GaN (P63mc) with Zn on 1.39% of the Ga sites (6.1×10²⁰ cm⁻³) (periodic array of neutral dopants, at the undoped r2SCAN lattice, no spin-orbit coupling) was studied in LAK on r2SCAN geometries (remark: not checked against measurements), where its unfolded-band spectral weight at kF equals 60 %, its Zn-projected weight of the band at EF equals 6.2 % and its Fermi-surface band character from the original atom on the dopant site, before substitution equals 0.3 %.

As-doped 2H-MoS2 (P63/mmc, 6.25% of S sites substituted, 2.3×10²¹ cm⁻³) (bulk layered crystal, periodic array of neutral dopants, at the undoped r2SCAN+rVV10 lattice, no spin-orbit coupling) was studied in LAK on r2SCAN+rVV10 geometries (remark: not checked against measurements; the band is ill-defined at some k-points), where its unfolded-band spectral weight at kF equals 59 %, its As-projected weight of the band at EF equals 9.7 % and its Fermi-surface band character from the original atom on the dopant site, before substitution equals 2.3 %.

hexagonal 2H-WS2 (P63/mmc) with S sites 2.08% occupied by N (7.7×10²⁰ dopants/cm³) (bulk layered crystal, periodic array of neutral dopants, at the undoped r2SCAN+rVV10 lattice, no spin-orbit coupling) was studied in TASK on r2SCAN+rVV10 geometries (remark: not checked against measurements), where its unfolded-band spectral weight at kF equals 58 %, its N-projected weight of the band at EF equals 10 % and its Fermi-surface band character from the original atom on the dopant site, before substitution equals 0.7 %.

heavily doped SiGe (F-43m) with 3.12% substitution of Ge by Bi ([Bi] = 7.3×10²⁰ cm⁻³) (ordered alloy, periodic array of neutral dopants, at the undoped r2SCAN lattice, no spin-orbit coupling) was studied in TASK on r2SCAN geometries (remark: not checked against measurements), where its unfolded-band spectral weight at kF equals 64 %, its Bi-projected weight of the band at EF equals 8.9 % and its Fermi-surface band character from the original atom on the dopant site, before substitution equals 1.6 %.

Within r2SCAN meta-GGA, heavily indium-doped SiGe (F-43m, 1.5×10²¹ dopant atoms/cm³ on 6.25% of the silicon sites) (ordered alloy, periodic array of neutral dopants, at the undoped r2SCAN lattice, no spin-orbit coupling) (remark: not checked against measurements) is found to have an unfolded-band spectral weight at kF of 67 %, an In-projected weight of the band at EF of 9.8 % and a Fermi-surface band character from the original atom on the dopant site, before substitution of 2.5 %.

hexagonal 2H-MoSe2 (P63/mmc) with Mo sites 3.12% occupied by Re (5.0×10²⁰ dopants/cm³) (bulk layered crystal, periodic array of neutral dopants, at the undoped r2SCAN+rVV10 lattice, no spin-orbit coupling) was studied in LAK on r2SCAN+rVV10 geometries (remark: not checked against measurements), where its unfolded-band spectral weight at kF equals 84 %, its Re-projected weight of the band at EF equals 6.8 % and its Fermi-surface band character from the original atom on the dopant site, before substitution equals 2.4 %.

Te-substituted Si (Fd-3m, dopant site fraction 3.12%, dopant density 1.5×10²¹ cm⁻³) (periodic array of neutral dopants, at the undoped r2SCAN lattice, no spin-orbit coupling) was studied in r2SCAN meta-GGA (remark: not checked against measurements), where its unfolded-band spectral weight at kF equals 68 %, its Te-projected weight of the band at EF equals 14 % and its Fermi-surface band character from the original atom on the dopant site, before substitution equals 3.1 %.

hexagonal SiC (4H, P6₃mc) with 3.0×10²¹ Al atoms/cm³ occupying 6.25% of the Si positions (periodic array of neutral dopants, site beside 4 C (hexagonal), at the undoped r2SCAN lattice, site symmetry 3m, no spin-orbit coupling) was studied in HSE06 on r2SCAN geometries (remark: not checked against measurements; another form is close in energy, and other methods may prefer it), where its unfolded-band spectral weight at kF equals 66 %, its Al-projected weight of the band at EF equals 7.4 % and its Fermi-surface band character from the original atom on the dopant site, before substitution equals 1.8 %.

a 3C-SiC crystal (F-43m) with 3.0×10²¹ bismuth atoms per cubic centimeter incorporated on 6.25% of its carbon sites (periodic array of neutral dopants, at the undoped r2SCAN lattice, no spin-orbit coupling) was studied in r2SCAN meta-GGA (remark: not checked against measurements), where its unfolded-band spectral weight at kF equals 64 %, its Bi-projected weight of the band at EF equals 9.5 % and its Fermi-surface band character from the original atom on the dopant site, before substitution equals 1.5 %.

Within LAK on r2SCAN geometries, a 3C-SiC crystal (F-43m) with 1.5×10²¹ tellurium atoms per cubic centimeter incorporated on 3.12% of its carbon sites (periodic array of neutral dopants, at the undoped r2SCAN lattice, no spin-orbit coupling) (remark: not checked against measurements) is found to have an unfolded-band spectral weight at kF of 51 %, a Te-projected weight of the band at EF of 5.7 % and a Fermi-surface band character from the original atom on the dopant site, before substitution of 0.9 %.

heavily doped GaAs (F-43m) with 3.12% substitution of Ga by Sn ([Sn] = 6.9×10²⁰ cm⁻³) (periodic array of neutral dopants, at the undoped r2SCAN lattice, no spin-orbit coupling) was studied in TASK on r2SCAN geometries (remark: not checked against measurements), where its unfolded-band spectral weight at kF equals 63 %, its Sn-projected weight of the band at EF equals 14 % and its Fermi-surface band character from the original atom on the dopant site, before substitution equals 1.9 %.

hexagonal SiC (4H, P6₃mc) with 1.3×10²¹ Ga atoms/cm³ occupying 2.78% of the Si positions (periodic array of neutral dopants, site beside 4 C (hexagonal), at the undoped r2SCAN lattice, site symmetry 3m, no spin-orbit coupling) was studied in LAK on r2SCAN geometries (remark: not checked against measurements; another form is close in energy, and other methods may prefer it), where its unfolded-band spectral weight at kF equals 66 %, its Ga-projected weight of the band at EF equals 7.7 % and its Fermi-surface band character from the original atom on the dopant site, before substitution equals 0.7 %.

Within LAK on r2SCAN geometries, crystalline silicon (Fd-3m) with 2.3×10²⁰ cm⁻³ of indium impurities occupying 0.463% of the lattice sites (periodic array of neutral dopants, at the undoped r2SCAN lattice, no spin-orbit coupling) (remark: not checked against measurements) is found to have an unfolded-band spectral weight at kF of 66 %, an In-projected weight of the band at EF of 7.9 % and a Fermi-surface band character from the original atom on the dopant site, before substitution of 0.5 %.

hexagonal SiC (4H, P6₃mc) with 1.0×10²¹ B atoms/cm³ occupying 2.08% of the C positions (periodic array of neutral dopants, site beside 4 Si (quasi-cubic), at the undoped r2SCAN lattice, site symmetry 3m, no spin-orbit coupling) was studied in TASK on r2SCAN geometries (remark: not checked against measurements; another form is close in energy, and other methods may prefer it), where its unfolded-band spectral weight at kF equals 61 %, its B-projected weight of the band at EF equals 14 % and its Fermi-surface band character from the original atom on the dopant site, before substitution equals 1.5 %.

heavily thallium-doped SiGe (F-43m, 1.5×10²¹ dopant atoms/cm³ on 6.25% of the germanium sites) (ordered alloy, periodic array of neutral dopants, at the undoped r2SCAN lattice, no spin-orbit coupling) was studied in LAK on r2SCAN geometries (remark: not checked against measurements), where its unfolded-band spectral weight at kF equals 63 %, its Tl-projected weight of the band at EF equals 12 % and its Fermi-surface band character from the original atom on the dopant site, before substitution equals 3.6 %.